Simulation summary

1. tungsten molybdenum boride (WMo₃B₄) [Amm2]: DFT (r2SCAN) colour CIELAB (L*) 81, colour CIELAB (a*) 3, colour CIELAB (b*) 4, colour CIELAB (C*) 5
2. cobalt bismuth antimonide (CoBiSb) [Pmn2₁]: DFT (r2SCAN) colour CIELAB (L*) 79, colour CIELAB (a*) 2, colour CIELAB (b*) -3, colour CIELAB (C*) 3
3. CrMn₂ intermetallic [P3̄m1]: DFT (r2SCAN) colour CIELAB (L*) 61, colour CIELAB (a*) 2, colour CIELAB (b*) -12, colour CIELAB (C*) 12
4. Hf4SnSi [P4/mcc]: DFT (r2SCAN) colour CIELAB (L*) 74, colour CIELAB (a*) 2, colour CIELAB (b*) 2, colour CIELAB (C*) 3
5. palladium telluride (Pd₁₃Te₃) [Fd3̄m]: DFT (r2SCAN) colour CIELAB (L*) 78, colour CIELAB (a*) 3, colour CIELAB (b*) 8, colour CIELAB (C*) 8
6. IrZn₁₅ intermetallic [P6̄m2]: DFT (r2SCAN) colour CIELAB (L*) 84, colour CIELAB (a*) 2, colour CIELAB (b*) -3, colour CIELAB (C*) 3
7. LaMg8Sb6 [R-3]: r2SCAN+rVV10 colour CIELAB (L*) 69, colour CIELAB (a*) -1, colour CIELAB (b*) -9, colour CIELAB (C*) 9
8. Pt₇InSn₂Bi₂ intermetallic [I4/mmm]: DFT (r2SCAN) colour CIELAB (L*) 84, colour CIELAB (a*) 0.00, colour CIELAB (b*) 0.00, colour CIELAB (C*) 0.00